{"formula": "a regular Si-Si bond near the interface of SiO2 on Si0.5Ge0.5(001) strained to Si", "case": "1.5 Å into the Si0.5Ge0.5 from interface 1, at a site bonded to 1 Ge + 1 O + 2 Si", "xc": "r2SCAN", "remark": "one site in one model; shallow levels aren't counted", "stable charge state for E_F from E_V to E_C in Si0.5Ge0.5 [e]": 0.00}